Computed values

Calculations on Ba6Sn7S20 (C2/c, No. 15) with r2SCAN+rVV10 yield an energy spacing of the two uppermost valence bands of 0.00 eV.

With r2SCAN+rVV10, we obtain for Cs3GaP2 (P2_1/c, No. 14) an energy spacing of the two uppermost valence bands of 0.00 eV.

Calculations on PON (I2_12_12_1, No. 24) with r2SCAN yield an energy spacing of the two uppermost valence bands of 1.81 eV.

Calculations on Ba2GaSbO (P21/m) with r2SCAN+rVV10 yield an energy spacing of the two uppermost valence bands of 0.82 eV.